DFT results

compound, space group, case, functional, remark, result
TiVPb2S8, P-3m1, -, r2SCAN+D3(BJ), -, N(E) within ~0.4 eV of E_F 0.315 states/eV per atom; near-E_F spin polarization 65.11 %; maximum local spin moment 1.448 μB
Sr4Ni3AuIn4, Pm, -, PBEsol, -, N(E) within ~0.4 eV of E_F 0.601 states/eV per atom
Hf3Fe2Ni, I4/mmm, "I4/mmm site ordering, fraction of unlike pairs = 56%", LDA, -, N(E) within ~0.4 eV of E_F 0.789 states/eV per atom
HfZrPd12In2, I4/mmm, -, WC, -, N(E) within ~0.4 eV of E_F 0.464 states/eV per atom
Fe3Pt2Pd, Imma, spin-restricted, r2SCAN, -, N(E) within ~0.4 eV of E_F 1.917 states/eV per atom; E − E_FM (reference started ferromagnetic) 1544 meV per Fe atom
FePd4Zn, P4/mmm, "+2.4% shear, axes [110] and [001]", PBEsol, not the ground state, N(E) within ~0.4 eV of E_F 0.740 states/eV per atom; maximum local spin moment 3.075 μB; E_strained − E_unstrained 2.539 meV per atom; tangential stress 2.426 GPa
Ti5Co6Ni, Immm, "+2.25% shear, axes [010] and [100]", SCAN, -, N(E) within ~0.4 eV of E_F 0.732 states/eV per atom
niobium disulphide, P63/mmc, "ε_[11-20] = -2%, uniaxial", rVV10, -, N(E) within ~0.4 eV of E_F 0.601 states/eV per atom; E_strained − E_unstrained 3.605 meV per atom; uniaxial stress σ (positive in tension) -3.119 GPa
Co6Al5Ga3, Pm, Pm order with 75% unlike pairs, vdW-DF3-opt1, -, N(E) within ~0.4 eV of E_F 0.698 states/eV per atom
Mn3Co2Pt3Ni4, P2/m, "+3.38% shear, axes [100] and [010]", vdW-DF2, -, N(E) within ~0.4 eV of E_F 1.197 states/eV per atom; near-E_F spin polarization 1.93 %; maximum local spin moment 3.258 μB
TiSn2, Fddd, lattice parameters set to MoSn2 values, HSE06, -, N(E) within ~0.4 eV of E_F 0.491 states/eV per atom
La4AsSe7, P-4m2, on the lattice of La4AsTe7, HSE06, -, N(E) within ~0.4 eV of E_F 0.174 states/eV per atom
Ta2IrNi8, C2/m, (001) plane strained biaxially by +1.5%, HSE06, -, N(E) within ~0.4 eV of E_F 0.580 states/eV per atom
Nb11Mo, Immm, -, HSE12s, -, N(E) within ~0.4 eV of E_F 1.052 states/eV per atom
Cr3Pt13, Amm2, lattice parameters set to Cr3Ir13 values, PBEsol, -, N(E) within ~0.4 eV of E_F 1.075 states/eV per atom; near-E_F spin polarization 32.98 %
Hf3V2Se9Te, P3m1, -, MS-B86bl, -, N(E) within ~0.4 eV of E_F 0.318 states/eV per atom; near-E_F spin polarization 62.85 %; maximum local spin moment 1.480 μB
ZrNiGe, Pnma, "ε_[100] = +3%, uniaxial", LDA, -, N(E) within ~0.4 eV of E_F 0.478 states/eV per atom
Nb3VAs4Te4, C2, -, mBEEF, -, N(E) within ~0.4 eV of E_F 0.446 states/eV per atom; near-E_F spin polarization 23.29 %; maximum local spin moment 2.156 μB
Zn5CrNi2O8, P4/mmm, -, r2SCAN, -, N(E) within ~0.4 eV of E_F 0.159 states/eV per atom; near-E_F spin polarization -47.02 %; maximum local spin moment 3.126 μB
Zr6GeSb2, P-62m, "P-62m site ordering, fraction of unlike pairs = 50%", PBEsol, -, N(E) within ~0.4 eV of E_F 0.614 states/eV per atom
As2WTe3, P-3m1, lattice parameters set to As2SbTe3 values, LDA, -, N(E) within ~0.4 eV of E_F 0.666 states/eV per atom
CrAuTe4, P2/m, -, mTASK, -, N(E) within ~0.4 eV of E_F 0.221 states/eV per atom; maximum local spin moment 3.570 μB
CoPt4Ni3Si4, Pm, -3% biaxial strain in the (001) plane, r2SCAN, -, N(E) within ~0.4 eV of E_F 0.263 states/eV per atom; E_strained − E_unstrained 21.53 meV per atom; average of the two in-plane principal stresses (tension taken as positive) -9.014 GPa
PdPt3Si4, P-1, -, r2SCAN, -, N(E) within ~0.4 eV of E_F 0.233 states/eV per atom